SrZn2GaGe (Imm2); PET-MAD-S 1.6 (machine-learned potential); bulk modulus: 56 GPa
IrAlF$_{6}$ (R$\bar{3}$); vdW-DF2; bulk modulus: 54 GPa
α-Sn (Fd-3m); GGA-PBEsol; bulk modulus: 42 GPa [measured: bulk modulus 42.5 GPa (semiconducting form)]
Fe$_{6}$ZnSi (P4/mmm); GGA-PBEsol; bulk modulus: 205 GPa